Computed values

Crystal  System  Method  Remark  Result
amorphous SiO2 with 4.1 OH per nm²  reaction [C2H5O]* + MoO2Cl2 → Cl* + [C2H5O]MoO2Cl at a full inhibitor layer of ethanol (bound by EtOH + OH* → C2H5O* + H2O; 3.4 per nm²), 1.45 nm² cell, gas at 10 Pa  transition-state theory on r²SCAN+rVV10  not checked against measurements; an unconfirmed saddle; one patch of a glass that a learned potential made; the slab has a lower form; with estimated vibrations  base-10 logarithm of the per-site net rate in s⁻¹ at 250 °C, assuming no competing reactions -6.4; base-10 logarithm of the per-site net rate in s⁻¹ at 400 °C, assuming no competing reactions -5.2; base-10 logarithm of the per-site net rate in s⁻¹ at 550 °C, assuming no competing reactions -4.4
bare TiN(100)  reaction [C4H9O3P]H* + Ru(EtCp)2 → [C4H9O3P]Ru(EtCp)* + EtCpH (Ru(EtCp)2 = bis(ethylcyclopentadienyl)ruthenium) at a full inhibitor layer of butylphosphonic acid (bound by BuPO3H2 → PC4H10O3* + ½ H2; 5.6 per nm²), 1.78 nm² cell, gas at 10 Pa  transition-state theory on rev-vdW-DF2//r²SCAN+rVV10  not checked against measurements; from a constrained structure, not a true saddle; its electronic state is in doubt; the final products' energy is unknown; with estimated vibrations  base-10 logarithm of the per-site net rate in s⁻¹ at 150 °C, assuming no competing reactions -108.0; base-10 logarithm of the per-site net rate in s⁻¹ at 250 °C, assuming no competing reactions -87.5; base-10 logarithm of the per-site net rate in s⁻¹ at 350 °C, assuming no competing reactions -73.6